First-principles data

BaCaTi2O6 (P4/mmm), -2% uniaxial strain along [001]; PBEsol; cell volume per atom: 11.9 Å3/atom
Ba2AlTaO6 (P4/mmm); HSE06; calculated minimum direct band gap: 2.587 eV
HfRuTiN3 (Imm2); PBEsol; DOS near EF (about ±0.2 eV): 0.383 states/eV per atom
NiW (P4/mmm); LDA; calculated VBM–CBM gap: 0.00 eV